Simulation summary

Calculations on a substitutional Ti impurity at the Zr site adjacent to a substitutional Sc impurity at the Zr site (TiZr–ScZr) in m-zirconium oxide (charge 0, spin 1/2, about C1 symmetry, nucleus: Sc with 7 O at 2.12 to 2.34 Å, part of the defect, 2.19 Å from the atom with the most spin) with hybrid DFT (HSE06) (remark: transition-metal guests' couplings missed their lab check; a lower, rearranged state exists) yield a smallest-magnitude principal value of the ⁴⁵Sc hyperfine tensor of -11.0 MHz, a ⁴⁵Sc A-tensor principal component of intermediate magnitude of -12.7 MHz, a ⁴⁵Sc A-tensor principal component of largest magnitude of -13.2 MHz and a ⁴⁵Sc hyperfine A$_{iso}$ (core-polarization term) of 1.14 MHz.